Relaxed structures from a DFT study of one F atom on free-standing graphene with a divacancy whose 4 rim atoms each carry one H

They can include metastable forms, forms that only their symmetry keeps from distorting, and reference structures, such as a clean host or a free molecule. Many lattices were held, and may come from another functional. Learned potentials proposed many of the starting structures, and made any amorphous part.

A sheet (70 C, 1 F and 4 H atoms, net moment 1 μB), relaxed in r2SCAN+rVV10:
75
Lattice="14.7365 0 0 -7.3683 12.7622 0 0 0 14" pbc="T T F"
H 13.699 0.143 5.354
H -6.722 11.974 5.498
C 5.443 12.365 5.639
C 6.757 10.257 5.741
C 7.985 10.919 5.734
C 5.495 10.977 5.713
C 6.748 8.85 5.932
C 4.283 10.266 5.91
C 11.663 0.34 5.959
C 5.519 8.141 6.006
C 7.978 8.149 6.035
C 4.288 8.85 5.997
C -5.548 10.283 6.039
C 3.06 10.982 5.996
C 3.061 12.398 6.043
C 5.523 6.73 6.119
C 7.981 6.727 6.118
C 3.064 8.148 6.09
C 1.833 8.86 6.102
C 9.201 8.861 6.089
C 1.831 10.276 6.078
C 0.607 10.987 6.149
C 9.207 0.348 6.153
C 9.215 1.765 6.183
C 11.684 1.76 6.196
C 7.988 2.474 6.238
C 10.457 2.469 6.203
C 7.987 3.896 6.233
C 10.446 3.893 6.234
C 6.756 4.603 6.235
C 9.215 4.602 6.214
C 11.671 4.608 6.235
C -3.071 6.028 6.202
C 4.296 6.025 6.2
C 6.754 6.02 6.153
C 9.209 6.023 6.175
C -1.847 6.741 6.202
C 0.611 6.738 6.22
C 3.068 6.734 6.179
C 10.436 6.737 6.175
C -4.305 8.154 6.156
C -1.854 8.161 6.168
C 0.607 8.156 6.157
C -3.081 8.873 6.154
C -0.622 8.867 6.161
C -3.087 10.299 6.196
C -0.622 10.282 6.178
C -1.852 10.995 6.233
C 0.611 12.405 6.185
C 6.755 0.354 6.263
C 6.759 1.769 6.3
C -1.838 3.905 6.327
C 5.528 3.899 6.319
C 4.3 4.609 6.313
C -0.617 6.032 6.256
C 1.84 6.031 6.253
C -4.319 11.021 6.264
C -1.843 12.409 6.304
C 5.525 2.477 6.391
C 12.909 2.482 6.43
C 3.074 3.909 6.425
C -0.61 4.615 6.356
C 1.845 4.618 6.38
C 4.306 0.346 6.483
C 4.309 1.775 6.534
C 0.621 3.916 6.461
C 3.072 2.497 6.597
C -4.279 12.397 6.572
C 0.622 2.508 6.717
C 1.864 1.819 6.819
C -0.623 1.859 6.789
H 14.082 0.833 7.123
C 1.979 0.393 7.241
H -6.331 12.621 7.254
F 2.356 0.428 8.646

A sheet (70 C, 1 F and 4 H atoms, net moment 1 μB), relaxed in r2SCAN+rVV10:
75
Lattice="14.7365 0 0 -7.3683 12.7622 0 0 0 14" pbc="T T F"
H 13.731 0.125 5.873
C 5.459 12.355 6.119
C 6.71 10.226 6.241
C 4.265 10.25 6.249
C 5.493 10.954 6.152
C 5.506 8.125 6.278
C 4.276 8.838 6.288
C 6.734 8.837 6.294
C 3.051 10.975 6.347
H -6.744 11.937 6.254
C 11.674 0.333 6.402
C 6.754 6.017 6.424
C 5.519 6.717 6.368
C 3.05 8.138 6.388
C 7.977 8.141 6.439
C 1.826 8.855 6.445
C 1.822 10.272 6.43
C 3.062 12.393 6.433
C 9.211 0.343 6.524
C 9.225 1.762 6.547
C 7.991 3.891 6.532
C 6.761 4.602 6.495
C 4.291 6.017 6.452
C 9.215 6.018 6.535
C 3.061 6.726 6.465
C 7.983 6.732 6.455
C 0.599 8.152 6.543
C 0.599 10.985 6.532
C 6.752 0.352 6.615
C 6.762 1.771 6.597
C 11.694 1.754 6.641
C 5.537 2.484 6.643
C 7.995 2.475 6.552
C 10.465 2.463 6.601
C 5.533 3.897 6.561
C 10.451 3.891 6.621
C 4.301 4.608 6.566
C 9.222 4.6 6.557
C -3.071 6.024 6.626
C 1.837 6.026 6.59
C -1.847 6.739 6.641
C 0.605 6.738 6.603
C 10.437 6.73 6.584
C -4.305 8.151 6.617
C -1.853 8.157 6.635
C -0.628 8.863 6.6
C 9.205 8.862 6.578
C -0.632 10.283 6.611
C 0.609 12.401 6.554
C 3.08 3.916 6.719
C 1.848 4.622 6.732
C 11.672 4.606 6.655
C -0.619 6.033 6.674
C -3.086 8.869 6.671
C -5.531 10.264 6.715
C -1.856 10.992 6.709
C 7.899 10.951 6.708
C -1.844 12.412 6.703
C 4.306 0.366 6.833
C 4.311 1.784 6.794
C -1.835 3.904 6.772
C -0.611 4.617 6.787
C -3.093 10.288 6.76
C 3.093 2.51 6.884
C 12.916 2.484 6.892
C 0.623 3.923 6.883
C -4.332 10.993 6.881
C -4.288 12.439 7.061
C 1.898 1.825 7.2
C 0.625 2.533 7.169
C -0.604 1.875 7.252
C 1.967 0.451 7.409
H 14.116 0.846 7.579
H -6.246 12.742 7.873
F 7.54 11.218 8.127

A sheet (70 C, 1 F and 4 H atoms, net moment 1 μB), relaxed in r2SCAN+rVV10:
75
Lattice="14.7365 0 0 -7.3683 12.7622 0 0 0 14" pbc="T T F"
H -6.723 11.981 5.823
H 13.741 0.172 5.856
C 6.761 10.268 6.084
C 7.989 10.937 6.086
C 5.511 10.991 6.092
C 5.479 12.39 6.112
C 5.531 8.163 6.35
C 6.76 8.868 6.268
C 4.299 10.289 6.274
C 11.693 0.363 6.42
C 7.994 8.169 6.383
C 4.302 8.873 6.35
C 9.216 8.882 6.45
C -5.533 10.307 6.396
C 3.077 11.009 6.392
C 6.771 6.045 6.501
C 5.539 6.752 6.466
C 7.999 6.753 6.475
C 3.077 8.174 6.466
C 1.849 8.887 6.501
C 1.848 10.305 6.478
C 3.084 12.424 6.465
C 6.771 0.382 6.629
C 9.23 0.372 6.562
C 6.777 1.799 6.641
C 9.24 1.79 6.591
C 8.011 2.502 6.609
C 10.48 2.493 6.635
C 5.548 3.925 6.646
C 8.007 3.92 6.597
C 6.776 4.63 6.58
C 9.237 4.627 6.601
C 4.312 6.05 6.557
C 9.228 6.046 6.554
C -3.056 6.055 6.628
C -1.832 6.769 6.638
C 0.624 6.768 6.644
C 3.082 6.76 6.556
C 10.451 6.761 6.576
C -4.294 8.18 6.55
C -1.84 8.189 6.601
C 0.62 8.184 6.577
C -3.071 8.898 6.578
C -0.61 8.895 6.592
C -3.082 10.323 6.619
C -0.612 10.314 6.596
C -4.313 11.033 6.636
C -1.84 11.024 6.642
C 0.621 11.016 6.555
C 0.629 12.432 6.581
C 11.711 1.783 6.659
C 5.551 2.51 6.696
C 10.466 3.919 6.652
C 4.317 4.636 6.658
C 11.688 4.637 6.67
C -0.603 6.063 6.695
C 1.856 6.058 6.657
C -1.829 12.441 6.663
C 4.317 0.391 6.768
C 4.321 1.807 6.797
C -1.821 3.936 6.778
C 3.093 3.938 6.781
C -0.597 4.647 6.801
C 1.862 4.648 6.78
C 3.097 2.523 6.892
C 12.931 2.516 6.894
C 0.635 3.946 6.894
C -4.29 12.456 6.873
C 1.889 1.818 7.131
C 0.629 2.548 7.137
C 1.926 0.422 7.212
C -0.598 1.884 7.235
H 14.127 0.849 7.6
H -6.335 12.654 7.565
F 6.908 11.977 8.177

A sheet (70 C, 1 F and 4 H atoms, net moment 1 μB), relaxed in r2SCAN+rVV10:
75
Lattice="14.7365 0 0 -7.3683 12.7622 0 0 0 14" pbc="T T F"
H 8.146 10.241 5.481
F -6.688 12.103 6.095
C 8.029 10.753 6.453
H 13.673 0.184 6.759
C 6.71 10.259 7.003
C 5.504 10.999 7.145
C 5.438 12.407 7.092
C -5.495 10.289 7.244
C 7.984 8.166 7.334
C 6.735 8.877 7.271
C 9.225 8.881 7.388
C 4.288 10.292 7.431
C 11.667 0.367 7.474
C 7.983 6.763 7.507
C 5.517 8.172 7.481
C 4.289 8.882 7.526
C 9.214 6.05 7.614
C 6.754 6.052 7.593
C 5.525 6.76 7.605
C -4.3 8.178 7.604
C -4.338 11.02 7.575
C 3.066 11.008 7.552
C 3.062 12.427 7.582
C 6.749 0.38 7.734
C 9.21 0.375 7.679
C 6.755 1.8 7.74
C 9.217 1.794 7.684
C 11.683 1.788 7.714
C 7.988 2.506 7.704
C 10.456 2.497 7.715
C 7.986 3.923 7.686
C 10.445 3.924 7.739
C 6.758 4.636 7.685
C 9.217 4.632 7.682
C -3.072 6.055 7.74
C 4.298 6.056 7.726
C 3.069 6.765 7.748
C 10.437 6.759 7.656
C -1.848 8.185 7.74
C 3.064 8.179 7.666
C -3.08 8.893 7.67
C 1.837 8.889 7.7
C -3.096 10.31 7.685
C -0.629 10.311 7.743
C 1.836 10.304 7.66
C -1.86 11.018 7.741
C 0.606 11.016 7.712
C -1.848 12.438 7.74
C 0.61 12.432 7.711
C 4.294 0.388 7.798
C 5.531 2.512 7.797
C 5.53 3.928 7.77
C 4.3 4.639 7.806
C 11.668 4.639 7.77
C -0.617 6.063 7.848
C 1.843 6.059 7.837
C -1.845 6.768 7.777
C 0.61 6.769 7.825
C 0.607 8.183 7.767
C -0.623 8.892 7.756
C -4.315 12.452 7.812
C 4.298 1.803 7.869
C 12.904 2.514 7.947
C -1.84 3.936 7.874
C 3.076 3.936 7.915
C -0.615 4.644 7.924
C 1.846 4.647 7.925
C 3.076 2.516 7.975
C 0.617 3.943 8.003
C 1.897 0.405 8.112
C 1.861 1.8 8.143
C -0.619 1.883 8.25
C 0.608 2.533 8.179
H -6.379 12.606 8.277
H 14.098 0.84 8.519
